When Mn₃Ir₁₃ (space group R-3m, rhombohedral) is calculated with r2SCAN, the magnetic moment is 0.00 μB/atom.
When Fe₅ZnAl₉ (space group I4, tetragonal) is calculated with r2SCAN, the magnetic moment is 0.00 μB/atom.
When InC₂ (space group P-3m1, trigonal) is calculated with r2SCAN+rVV10, the magnetic moment is 0.00 μB/atom.
When Y2IrAuBi2 (space group P-4m2) is calculated with r2SCAN+D4, the magnetic moment is 0.00 μB/atom.
When Mo2Sb3P2 (space group Imm2) is calculated with r2SCAN+rVV10, the magnetic moment is 0.00 μB/atom.
When C15 CeNi₂ is calculated with r2SCAN, the magnetic moment is 0.00 μB/atom.
As measured, ZnO (P63mc) has a saturation moment per atom of 0.0045 μB (298 K, defect-induced magnetism, 480 nm thick film, maximum versus thickness; bulk is diamagnetic, SQUID magnetometry). When ZnO (space group I4/mcm) is calculated with r2SCAN, the magnetic moment is 0.00 μB/atom.
When ThFe₂Al₃ (space group Cmmm, orthorhombic) is calculated with r2SCAN, the magnetic moment is 0.00 μB/atom.
We ran r2SCAN+rVV10 on Al₂SnO₅ (space group P-1, triclinic) and found that its magnetic moment is 0.00 μB/atom.
We ran r2SCAN+U on In₂CrO₃ (space group P6₃/mcm, hexagonal) and found that its magnetic moment is 0.35 μB/atom.
We ran r2SCAN+U on Zn3Mn5O8 (space group Pmc21) and found that its magnetic moment is 0.00 μB/atom.
We ran HSE06 on K₅Ag₆TbCu₂F₃₂ (space group C2, monoclinic) (remark: 4f moments left out) and found that its magnetic moment is 0.00 μB/atom.
We ran HSE06+D3 on MgTe (space group F-43m, cubic) and found that its magnetic moment is 0.00 μB/atom.
When Hg₂ZnS₃ (space group Pc, monoclinic) is calculated with r2SCAN+rVV10, the magnetic moment is 0.00 μB/atom.
When Ge₃C₃Sb₂ (space group P-3m1, trigonal) is calculated with r2SCAN+rVV10, the magnetic moment is 0.00 μB/atom.
When CoSbO₂(PO₄) (space group P2/c, monoclinic) is calculated with r2SCAN+U+rVV10, the magnetic moment is 0.00 μB/atom.